Q: What does PBEsol ΔSCF on r2SCAN+rVV10 geometries give for a C atom (bonded to 2 H, C and Al; one of 3 alike) of intact adsorbed AlEt3 on amorphous SiO2 with 4.1 Si-CH3 groups/nm² (adsorption density 0.69 nm⁻²) (remark: its lab check passed, but had no case like this; one small patch, and a learned potential made the glass; at best metastable, as a reacted form is lower)?
A: The C 1s binding energy (referenced to the vacuum level of the adsorbate-free surface, calibrated to one measured line) is 287.73 eV.